[RPBE-D3(0) on r2SCAN+rVV10 geometries] isolated H atom on suspended monolayer h-BN with one B monovacancy (remark: r2SCAN+rVV10 missed the one such barrier measured; the top is no saddle, but the path's highest minimum; partly strain, at r2SCAN+rVV10's lattice constant): energy relative to the free atom (at the transition state for passing through) = -4.90 eV, energy relative to ½ H2 (at the transition state for passing through) = -2.62 eV, energy relative to an adatom on the pristine sheet (at the transition state for passing through) = -4.85 eV
[HSE06 hybrid DFT] threefold-coordinated In atom (two P neighbors, one O neighbor, one dangling bond) near the Al2O3/In-terminated InP(001) interface, 0.5 Å into the InP from interface 1, the upper cation-terminated (001) face of InP against Al2O3, total charge -1, reaction: In-H + H in a bond of the channel → bare In + H2 (remark: one path at one site in one model; the bonds that change differ from those named; not checked against measurements): forward barrier = 0.95 eV, reverse barrier = 1.36 eV, reaction energy (final less initial state) = -0.41 eV
[RPBE] adsorbed palladium cluster of 4 atoms on clean TaC(100), unreacted with the surface (remark: the same calculation in r2SCAN+rVV10 missed its lab check): energy of the heaped or upright form less the flat-lying form = 0.34 eV
[rev-vdW-DF2] the reaction SiCl3N(CH3)2* → SiCl2N(CH3)2* + Cl* on Si/Ti-terminated Ti5Si3(0001) (remark: not checked against measurements; the program warned about an electronic state): reaction energy (each species adsorbed separately) = -4.01 eV
[PBEsol ΔSCF on r2SCAN+rVV10 geometries] bare CoSi2(111) slab whose topmost trilayer is Si–Co–Si, Sn atom (in Cl2Sn; bonded to 2 Cl, and to Co of the surface) of reacted SnCl4 (split into Cl2Sn (on Co and Si) and 2 × Cl (on Co and Si)), coverage 0.91 per nm² (remark: not checked against measurements; other products may be lower): core-level Sn 3d5/2 binding-energy shift (relative to Sn bonded to 4 Cl in gaseous SnCl4, after adding the adsorbate-free surface's work function) = -3.74 eV
[RPBE//r2SCAN+rVV10] bare Pt(111), reaction Cl* + H* → HCl (ligand's removal by adsorbed hydrogen; following HCl → Cl* + H*), 1.07 nm² cell (remark: not checked against measurements; its electronic state is in doubt): reaction energy (to the separated products) = 0.15 eV, reaction energy (to the adsorbed products, before desorption) = 0.35 eV, desorption energy of the gaseous product = -0.20 eV
[r2SCAN molecular dynamics] bare a-InGaZnO4, one impact of a neutral 5 eV F atom, incident along the normal, aimed at a point 0.1 Å from the highest In atom, on a line that passes 1.69 Å from O at the top and 0.10 Å from In 1.2 Å below the top, slab at 0 K (remark: not checked against measurements; the total energy wasn't well conserved; one trajectory, not a mean; a learned potential made the glass): kinetic energy of the reflected F = 0.58 eV, share of its energy that the reflected F keeps = 11.5 %
[r2SCAN ΔSCF on r2SCAN+rVV10 geometries] H-terminated Si(100)-(2×1) (one H per dimer atom), C atom (in C7H9Mn; bonded to 3 C and Mn) of the adsorbed product of the step Si-H* + Mn(EtCp)2 → Si-Mn(EtCp)* + EtCpH, coverage 0.85 per nm² (remark: its lab check passed, but had no case like this; the product may have lower forms): core-level C 1s binding energy (from the vacuum level of the adsorbate-free surface, calibrated to one measured line) = 289.58 eV
[RPBE//r2SCAN+rVV10] AlN(0001), with OH on three in four of the top Al atoms and H2O on the rest, after replacing 9.0 OH per nm² by Br, removal of one surface atom as AlBr3(g), 1.00 nm² cell (remark: not checked against measurements; a rebuilt layer, which a real surface needn't reach; an upper bound; the polar slab has an unscreened field; the starting surface has a lower form): removal energy (at the easiest site found, with any ligands taken from the surface) = 0.80 eV
[RPBE ΔSCF on r2SCAN+rVV10 geometries] uncovered (0001) face of ruthenium, N atom (bonded to 2 C and W) of intact adsorbed W(NtBu)2(NMe2)2, coverage 0.63 per nm² (remark: its lab check passed, but had no case like this; partly dissociated, with a bond stretched by over 18%; at best metastable, as a reacted form is lower): core-level N 1s binding energy (from the Fermi level, calibrated to one measured line) = 398.10 eV
[PBEsol on r2SCAN+rVV10 geometries] wurtzite ZnO(0001) capacitor with short-circuited Ni(111) electrodes, 8 cation planes thick, fcc Ni strained to fit the film, abrupt single-domain model (remark: not checked against measurements; a band edge is near the Fermi level in r2SCAN+rVV10, so carriers may spill into the film): out-of-plane electric field in the film (negative if it opposes the polarization) = 3.6 MV/cm
[RPBE on r2SCAN geometries] orthorhombic zirconium disilicide (Cmcm, #63), Mo_Zr defect (remark: not checked against measurements): solution energy (against bulk Mo and bulk Zr) = 2.13 eV
[PBEsol on r2SCAN geometries] additional hafnium atom in the amorphous Ta50Si20N30 matrix, relaxed from the largest voids, mean over sites (remark: not checked against measurements; a learned potential made the glass; an estimate, as the glass settled further at some sites): solution energy (against bulk Hf) = -0.45 eV
[r2SCAN on HSE06 geometries] hexagonal La2O3 (P-3m1), Zr on La's site next to interstitial O, charge 0, spin 1/2, about Cs symmetry (remark: this charge is never the stable one): net spin on all the La atoms = 0.00 electrons, net spin on all the O atoms = 1.00 electrons, net spin on all the Zr atoms = 0.00 electrons
[transition-state theory on HSE06-D3(BJ)//r2SCAN+rVV10] chlorinated α-Al2O3 (0001) surface with 5.1 terminal Cl and 5.1 bridging OH per nm², reaction O-H* + Si2Cl6 → O-Si(SiCl3)Cl2* + HCl (first ligand exchange; SiCl3 = trichlorosilyl), 1.37 nm² cell (remark: r2SCAN+rVV10 missed its lab check on barriers): log10 of the rate of crossing the barrier in s⁻¹ (from the gas at 1 Torr, per free site, 100 °C) = -34.6, log10 of the rate of crossing the barrier in s⁻¹ (from the gas at 1 Torr, per free site, 200 °C) = -27.4, log10 of the rate of crossing the barrier in s⁻¹ (from the gas at 1 Torr, per free site, 300 °C) = -22.7, log10 of the rate of crossing the barrier in s⁻¹ (from the gas at 1 Torr, per free site, 400 °C) = -19.4, log10 of the rate constant of crossing the barrier in s⁻¹ (from the adsorbed state, 100 °C) = -27.3, log10 of the rate constant of crossing the barrier in s⁻¹ (from the adsorbed state, 200 °C) = -19.1
[PBEsol ΔSCF on HSE06 geometries] a-HfO2/a-SiO2 stack, Si atom (bonded to 1 H at 1.45 Å and 3 O at 1.63 to 1.64 Å; bonded to the added H; 0.6 Å into the amorphous SiO2 from the interface) at interstitial H (charge -1; 1.5 Å into the amorphous SiO2 from the interface) in a stack (remark: atoms' shifts narrowly missed their lab check; one small model of the interface; the frozen core made Si's shifts 12% too large in test molecules): core-level Si 2p binding-energy shift (relative to the same atom without the defect) = -1.19 eV, initial-state part of the Si 2p shift (relative to the same atom without the defect) = -1.09 eV, final-state (screening) part of the Si 2p shift (relative to the same atom without the defect) = -0.10 eV